First-principles data

Crystal  Symmetry  Case  Theory  Remark  Result
cesium thiocyanate (CsSCN)  No. 62  p-type transport  r2SCAN + SOC  -  S (600 K, doping 1e+18 cm⁻³) 812 μV/K; S (600 K, doping 1e+19 cm⁻³) 614 μV/K; S (600 K, doping 1e+20 cm⁻³) 415 μV/K; S (600 K, doping 1e+21 cm⁻³) 212 μV/K
BaZr2F10  No. 15  p-type transport  HSE06 + SOC  The holes are so heavy that they may hop rather than move in bands, which the calculation assumes  S (600 K, doping 1e+18 cm⁻³) 835 μV/K; S (600 K, doping 1e+19 cm⁻³) 636 μV/K; S (600 K, doping 1e+20 cm⁻³) 438 μV/K; S (600 K, doping 1e+21 cm⁻³) 241 μV/K
LuY7O12  I212121  electrons  HSE06 + SOC  -  S (600 K, doping 1e+18 cm⁻³) -499 μV/K; S (600 K, doping 1e+19 cm⁻³) -303 μV/K; S (600 K, doping 1e+20 cm⁻³) -128 μV/K
rhombohedral samarium oxyfluoride  -  n-type carriers  HSE  -  S (600 K, doping 1e+18 cm⁻³) -709 μV/K; S (600 K, doping 1e+19 cm⁻³) -511 μV/K; S (600 K, doping 1e+20 cm⁻³) -312 μV/K; S (600 K, doping 1e+21 cm⁻³) -118 μV/K
monoclinic bismuth titanate  -  p-type transport  r2SCAN + SOC  The holes are so heavy that they may hop rather than move in bands, which the calculation assumes  S (600 K, doping 1e+18 cm⁻³) 769 μV/K; S (600 K, doping 1e+19 cm⁻³) 571 μV/K; S (600 K, doping 1e+20 cm⁻³) 373 μV/K; S (600 K, doping 1e+21 cm⁻³) 175 μV/K
weberite-type La3TaO7  Cmcm  electrons  HSE06 + SOC  -  S (600 K, doping 1e+18 cm⁻³) -734 μV/K; S (600 K, doping 1e+19 cm⁻³) -536 μV/K; S (600 K, doping 1e+20 cm⁻³) -337 μV/K; S (600 K, doping 1e+21 cm⁻³) -134 μV/K
boron subarsenide (B6As)  -  p-type transport  HSE06 + SOC  -  S (600 K, doping 1e+18 cm⁻³) 572 μV/K; S (600 K, doping 1e+19 cm⁻³) 379 μV/K; S (600 K, doping 1e+20 cm⁻³) 227 μV/K; S (600 K, doping 1e+21 cm⁻³) 165 μV/K
SrAg2GeSeS3  No. 1  n-type carriers  HSE06 + SOC  -  S (600 K, doping 1e+18 cm⁻³) -423 μV/K; S (600 K, doping 1e+19 cm⁻³) -235 μV/K; S (600 K, doping 1e+20 cm⁻³) -109 μV/K
Na2HgPb  No. 216  n-type carriers  HSE06 + SOC  -  S (600 K, doping 1e+18 cm⁻³) -47 μV/K; S (600 K, doping 1e+19 cm⁻³) -47 μV/K; S (600 K, doping 1e+20 cm⁻³) -51 μV/K; S (600 K, doping 1e+21 cm⁻³) -59 μV/K
sodium stannate (Na2SnO3)  No. 15  p-type transport  r2SCAN + SOC  The holes are so heavy that they may hop rather than move in bands, which the calculation assumes  S (600 K, doping 1e+18 cm⁻³) 944 μV/K; S (600 K, doping 1e+19 cm⁻³) 746 μV/K; S (600 K, doping 1e+20 cm⁻³) 548 μV/K; S (600 K, doping 1e+21 cm⁻³) 350 μV/K
Sr3Si2B6O16  No. 2  n-type carriers  HSE06 + SOC  -  S (600 K, doping 1e+18 cm⁻³) -500 μV/K; S (600 K, doping 1e+19 cm⁻³) -305 μV/K; S (600 K, doping 1e+20 cm⁻³) -130 μV/K; S (600 K, doping 1e+21 cm⁻³) -57 μV/K
Ba(OH)Br·2H2O  No. 129  n-type carriers  r2SCAN + SOC  -  S (600 K, doping 1e+18 cm⁻³) -557 μV/K; S (600 K, doping 1e+19 cm⁻³) -359 μV/K; S (600 K, doping 1e+20 cm⁻³) -168 μV/K; S (600 K, doping 1e+21 cm⁻³) -40 μV/K
orthorhombic iron disilicide  -  p-type transport  r2SCAN + SOC  The undoped crystal's own electrons and holes change the coefficient by 10 μV/K or more up to 10¹⁹ per cm³ at 900 K, and the second set's often at heavier doping and lower temperature too. Those values hang on the gap, and on giving electrons and holes the same relaxation time. HSE06 gives these bands a gap of 1.60 eV  S (600 K, doping 1e+18 cm⁻³) 625 μV/K; S (600 K, doping 1e+19 cm⁻³) 431 μV/K; S (600 K, doping 1e+20 cm⁻³) 257 μV/K; S (600 K, doping 1e+21 cm⁻³) 122 μV/K
BaSc2S4  No. 62  p-type transport  r2SCAN + SOC  -  S (600 K, doping 1e+18 cm⁻³) 612 μV/K; S (600 K, doping 1e+19 cm⁻³) 415 μV/K; S (600 K, doping 1e+20 cm⁻³) 230 μV/K; S (600 K, doping 1e+21 cm⁻³) 95 μV/K
Cd4BeS5  I-4  holes  r2SCAN + SOC  -  S (600 K, doping 1e+18 cm⁻³) 708 μV/K; S (600 K, doping 1e+19 cm⁻³) 510 μV/K; S (600 K, doping 1e+20 cm⁻³) 315 μV/K; S (600 K, doping 1e+21 cm⁻³) 135 μV/K
CaRh2O4  No. 227  p-type transport  HSE06 + SOC  -  S (600 K, doping 1e+18 cm⁻³) 799 μV/K; S (600 K, doping 1e+19 cm⁻³) 600 μV/K; S (600 K, doping 1e+20 cm⁻³) 402 μV/K; S (600 K, doping 1e+21 cm⁻³) 206 μV/K
Ru3Al2Si3  No. 2  n-type carriers  HSE06 + SOC  -  S (600 K, doping 1e+18 cm⁻³) -464 μV/K; S (600 K, doping 1e+19 cm⁻³) -489 μV/K; S (600 K, doping 1e+20 cm⁻³) -302 μV/K; S (600 K, doping 1e+21 cm⁻³) -142 μV/K
PbNb3S6  No. 193  n-type carriers  r2SCAN + SOC  The undoped crystal's own electrons and holes change the coefficient by 10 μV/K or more up to 10²¹ per cm³ at 300 K, up to 10²¹ at 600 K and up to 10²¹ at 900 K, and the second set's often at heavier doping and lower temperature too. Those values, of which some even have their sign reversed, hang on the overlap, and on giving electrons and holes the same relaxation time. r2SCAN can close a real gap. HSE06 gives these bands no gap  S (600 K, doping 1e+18 cm⁻³) 29 μV/K; S (600 K, doping 1e+19 cm⁻³) 29 μV/K; S (600 K, doping 1e+20 cm⁻³) 29 μV/K; S (600 K, doping 1e+21 cm⁻³) 38 μV/K
Ba3MgTa2O9  P-3m1  holes  r2SCAN + SOC  -  S (600 K, doping 1e+18 cm⁻³) 809 μV/K; S (600 K, doping 1e+19 cm⁻³) 611 μV/K; S (600 K, doping 1e+20 cm⁻³) 412 μV/K; S (600 K, doping 1e+21 cm⁻³) 215 μV/K
Pb7SnTe8  No. 225  n-type carriers  r2SCAN + SOC  The undoped crystal's own electrons and holes change the coefficient by 10 μV/K or more up to 10¹⁸ per cm³ at 300 K, up to 10¹⁹ at 600 K and up to 10¹⁹ at 900 K, and the second set's often at heavier doping and lower temperature too. Those values hang on the overlap, and on giving electrons and holes the same relaxation time. r2SCAN can close a real gap. HSE06 gives these bands no gap  S (600 K, doping 1e+18 cm⁻³) -59 μV/K; S (600 K, doping 1e+19 cm⁻³) -122 μV/K; S (600 K, doping 1e+20 cm⁻³) -88 μV/K
Si2(CN2)N2  No. 41  n-type carriers  HSE06 + SOC  -  S (600 K, doping 1e+18 cm⁻³) -666 μV/K; S (600 K, doping 1e+19 cm⁻³) -468 μV/K; S (600 K, doping 1e+20 cm⁻³) -275 μV/K; S (600 K, doping 1e+21 cm⁻³) -117 μV/K
příbramite (copper antimony diselenide)  -  n-type carriers  r2SCAN + SOC  The undoped crystal's own electrons and holes change the coefficient by 10 μV/K or more up to 10¹⁸ per cm³ at 600 K and up to 10¹⁹ at 900 K, and the second set's often at heavier doping and lower temperature too. Those values hang on the gap, and on giving electrons and holes the same relaxation time. r2SCAN usually makes a gap too narrow. HSE06 gives these bands a gap of 1.14 eV  S (600 K, doping 1e+18 cm⁻³) -636 μV/K; S (600 K, doping 1e+19 cm⁻³) -487 μV/K; S (600 K, doping 1e+20 cm⁻³) -294 μV/K; S (600 K, doping 1e+21 cm⁻³) -116 μV/K
barium nitridoborate (Ba3B2N4)  No. 19  p-type transport  r2SCAN + SOC  The holes are so heavy that they may hop rather than move in bands, which the calculation assumes  S (600 K, doping 1e+18 cm⁻³) 795 μV/K; S (600 K, doping 1e+19 cm⁻³) 597 μV/K; S (600 K, doping 1e+20 cm⁻³) 398 μV/K; S (600 K, doping 1e+21 cm⁻³) 197 μV/K
CsNdTe2  R-3m  holes  HSE  -  S (600 K, doping 1e+18 cm⁻³) 596 μV/K; S (600 K, doping 1e+19 cm⁻³) 398 μV/K; S (600 K, doping 1e+20 cm⁻³) 208 μV/K; S (600 K, doping 1e+21 cm⁻³) 61 μV/K
KSr4(BO3)3  No. 40  p-type transport  r2SCAN + SOC  The holes are so heavy that they may hop rather than move in bands, which the calculation assumes  S (600 K, doping 1e+18 cm⁻³) 756 μV/K; S (600 K, doping 1e+19 cm⁻³) 558 μV/K; S (600 K, doping 1e+20 cm⁻³) 359 μV/K; S (600 K, doping 1e+21 cm⁻³) 157 μV/K
Ba2SeO5  No. 107  n-type carriers  r2SCAN + SOC  -  S (600 K, doping 1e+18 cm⁻³) -534 μV/K; S (600 K, doping 1e+19 cm⁻³) -337 μV/K; S (600 K, doping 1e+20 cm⁻³) -156 μV/K; S (600 K, doping 1e+21 cm⁻³) -47 μV/K
RbNaMgP2O7  No. 36  p-type transport  r2SCAN + SOC  -  S (600 K, doping 1e+18 cm⁻³) 778 μV/K; S (600 K, doping 1e+19 cm⁻³) 580 μV/K; S (600 K, doping 1e+20 cm⁻³) 381 μV/K; S (600 K, doping 1e+21 cm⁻³) 177 μV/K
cesium hexafluoroarsenate (CsAsF6)  No. 148  n-type carriers  r2SCAN + SOC  -  S (600 K, doping 1e+18 cm⁻³) -569 μV/K; S (600 K, doping 1e+19 cm⁻³) -372 μV/K; S (600 K, doping 1e+20 cm⁻³) -185 μV/K; S (600 K, doping 1e+21 cm⁻³) -53 μV/K
AsS2  No. 5  p-type transport  HSE06 + SOC  -  S (600 K, doping 1e+18 cm⁻³) 649 μV/K; S (600 K, doping 1e+19 cm⁻³) 451 μV/K; S (600 K, doping 1e+20 cm⁻³) 259 μV/K; S (600 K, doping 1e+21 cm⁻³) 101 μV/K
Pt5InAs  No. 123  p-type transport  r2SCAN + SOC  The undoped crystal's own electrons and holes change the coefficient by 10 μV/K or more up to 10²⁰ per cm³ at 300 K, up to 10²¹ at 600 K and up to 10²¹ at 900 K, and the second set's often at heavier doping and lower temperature too. Those values, of which some even have their sign reversed, hang on the overlap, and on giving electrons and holes the same relaxation time. r2SCAN can close a real gap. HSE06 gives these bands no gap  S (600 K, doping 1e+18 cm⁻³) -5 μV/K; S (600 K, doping 1e+19 cm⁻³) -5 μV/K; S (600 K, doping 1e+20 cm⁻³) -4 μV/K; S (600 K, doping 1e+21 cm⁻³) 6 μV/K
HgIn2Se4  I-4  holes  r2SCAN + SOC  The undoped crystal's own electrons and holes change the coefficient by 10 μV/K or more up to 10¹⁸ per cm³ at 900 K, and the second set's often at heavier doping and lower temperature too. Those values hang on the gap, and on giving electrons and holes the same relaxation time. r2SCAN usually makes a gap too narrow. HSE06 gives these bands a gap of 1.33 eV  S (600 K, doping 1e+18 cm⁻³) 611 μV/K; S (600 K, doping 1e+19 cm⁻³) 416 μV/K; S (600 K, doping 1e+20 cm⁻³) 240 μV/K; S (600 K, doping 1e+21 cm⁻³) 105 μV/K
double perovskite Ba2DySbO6  -  n-type carriers  r2SCAN + SOC  -  S (600 K, doping 1e+18 cm⁻³) -479 μV/K; S (600 K, doping 1e+19 cm⁻³) -286 μV/K; S (600 K, doping 1e+20 cm⁻³) -138 μV/K; S (600 K, doping 1e+21 cm⁻³) -72 μV/K